DFT results

compound	symmetry	system	method	remark	result
MgO	No. 225	[110] tensile deformation with full transverse and shear relaxation	DFT (r2SCAN)	past the first instability in r2SCAN	Mg-O bond length (most elongated bond of this type) under a tensile strain of 17.5% 2.299 Å; Mg-O bond length (most elongated bond of this type) under a tensile strain of 20% 2.331 Å; Mg-O bond length (most elongated bond of this type) under a tensile strain of 22.5% 2.364 Å; Mg-O bond length (most elongated bond of this type) under a tensile strain of 25% 2.397 Å; Mg-O bond length (most elongated bond of this type) under a tensile strain of 27.5% 2.431 Å; Mg-O bond length (most elongated bond of this type) under a tensile strain of 30% 2.465 Å
α-quartz SiO2	-	substitutional Mg impurity at the Si site paired with a substitutional F impurity at the O site, charge 0, spin 1/2, about C1 symmetry, nucleus: O with 2 Si at 1.60 to 1.63 Å, 2.54 Å from the atom with the most spin	hybrid DFT (HSE06)	HSE06, which gave the structure, may spread the hole too far	local p-channel spin population (PAW-sphere projection) 0.043 electrons
amorphous InGaZnO4 of low density (5.24 g/cm³)	-	Zn atom (bonded to 4 O; to 5 O without the defect; 2.43 Å from the defect) at an O vacancy (charge 0; the missing O was bonded to 1 In, 1 Ga and 2 Zn; nearest metals Ga at 1.5 Å, In at 1.9 Å, Zn at 2.4 Å, Zn at 2.5 Å and Zn at 3.6 Å)	DFT (r2SCAN)	such values missed their lab check; a learned potential made the glass	⁶⁷Zn C_Q -20.1 MHz; EFG asymmetry parameter η 0.42
AlMe2(OiPr) adsorbed on hydroxylated bixbyite Y2O3(111), with 3.1 bridging OH per nm²	-	adsorbed as the whole molecule, 0.52 per square nanometre	r2SCAN+rVV10	-	minimum O-Y distance between adsorbate O and surface Y 2.40 Å; minimum Al-O distance between adsorbate Al and surface O 1.78 Å; largest adsorption-induced change in Al-O bond length 0.134 Å; largest adsorption-induced change in Al-C bond length 0.048 Å
aluminum replacing one host atom in the outermost plane of the molybdenum (100) surface	-	-	rev-vdW-DF2	-	height of Al relative to the top atomic plane of the clean surface 0.13 Å; off-centre displacement of the aluminum atom 0.25 Å; distance between Al and the closest Mo atom 2.74 Å; Bader charge of the aluminum atom 0.46 e; largest host-lattice atomic displacement u_max 0.25 Å
gas-phase reaction GaH2(iPr) → GaH3 + propene	-	-	transition-state theory on ωB97M(2)//PBE0-D3(BJ)	not checked against measurements	log10 of the high-pressure-limit unimolecular rate constant k∞ in s⁻¹ at 200 °C -2.5; log10 of the high-pressure-limit unimolecular rate constant k∞ in s⁻¹ at 300 °C 0.2; log10 of the high-pressure-limit unimolecular rate constant k∞ in s⁻¹ at 400 °C 2.1
the reaction CH3CHCH2N(CH3)CH3* → CH3N(CH3)CH2CHCH2* + H* on Al-terminated θ-CuAl2(001)	-	-	optB88-vdW//rev-vdW-DF2	not checked against measurements	reaction energy E_rxn, non-interacting separate adsorbates 0.36 eV
otherwise clean Ge (001)-2×1 surface with −1.5% in-plane lattice strain	-	reaction Cl* + H* → HCl(g) (recombinative desorption) at the two atoms of one dimer (Ge-Cl and Ge-H), surface supercell of 2.48 nm²	rev-vdW-DF2//r2SCAN+rVV10	r2SCAN+rVV10 missed its lab check on barriers	forward activation energy 1.39 eV; barrier for the back reaction of the adsorbed products 0.07 eV; energetic span δE, max(Ej − Ei) with state j after state i, desorption included 1.56 eV
zinc blende GaP	No. 216	substitutional Zn impurity at the Ga site paired with a substitutional O impurity at the P site, total magnetic moment 1 μB for q = -1 and 0 μB for q = -2	HISS + one-dimensional multiphonon theory with HSE06 coupling	one charge is never the lowest (negative U); the pair isn't bound at some charges; one vibration describes it poorly; from an extrapolated curve; other routes probably dominate; such values missed their lab check badly, and real capture can be far faster	direct multiphonon hole capture cross-section at 300 K, charge state -2 2.1e-19 cm²
diamond cubic Si	Fd-3m	C on Si's site next to interstitial H, charge +1, C3v symmetry, local vibrational mode: the 3rd highest of 4, 2-fold degenerate	DFT (r2SCAN)	-	fraction of the mode's kinetic energy localized on the defect's C atom 0.65; fraction of the mode's kinetic energy localized on the defect's H atom 0.09; mode KE fraction on one Si at 1.99 Å from defect C (max. of 3 values) 0.08; mode KE fraction on one Si at 1.99 Å from defect C (2nd highest of 3 values) 0.08; 3rd largest fractional contribution to the mode kinetic energy among the 3 Si neighbors 1.99 Å away from the C of the defect 0.08
threefold-coordinated Ga atom with one dangling bond and three N neighbours, near the interface between SiO2 and the polar faces of GaN	-	0.7 Å into the GaN from interface 1, the Ga face, (0001), of GaN against SiO2, total charge 0, reaction: Ga• + H2 → Ga-H + H	HISS	one path at one site in one model; the released atom ends up bonded, not free; more than one step, with one saddle converged; not checked against measurements	energy at the top of the minimum-energy path relative to the unreacted neutral dangling bond and isolated H2 1.19 eV
neutral Sc atom interacting with a neutral Lu atom in vacuum	-	lowest state identified, atoms colliding head-on, vs. initial relative kinetic energy	scalar-relativistic MP2	not checked against measurements	classical turning point at 1 eV 1.976 Å; classical turning point at 3 eV 1.810 Å; classical turning point at 100 eV 1.054 Å; classical turning point at 300 eV 0.830 Å; classical turning point at 1000 eV 0.606 Å
4H-SiC	-	substitutional F impurity at the C site, 2b site, CN = 4 (Si), d_avg = 1.88 Å	DD-RSH-CAM	-	(+/0) level relative to the valence band maximum 2.84 eV; (+/0) level's depth below the conduction band minimum 0.49 eV; (0/-) level relative to the valence band maximum 3.10 eV; (0/-) level's depth below the conduction band minimum 0.24 eV
layered hexagonal (held flat) AlN with Yb on 33.3% of the cation sites	-	stress-free, one quasi-random Al32Yb16N48 cell	DFT-PBEsol	not checked against measurements	energy relative to the wurtzite phase 143.0 meV per formula unit
Ru(10-15) with adsorbed CH3C	-	-	r2SCAN+rVV10//rev-vdW-DF2	the same calculation in rev-vdW-DF2 missed its lab check	ΔE_form (ref. CH4(g) and H2(g)) 1.02 eV
gaseous V(OMe)4	-	name: tetramethoxovanadium	B2GP-PLYP-D3(BJ)//ωB97X-D3(BJ)	not checked against measurements	VIE 6.72 eV; IE_ad 6.22 eV; vertical electron affinity (VEA) 0.11 eV; adiabatic electron affinity (AEA) 1.03 eV; vertical photodetachment energy of the anion 1.67 eV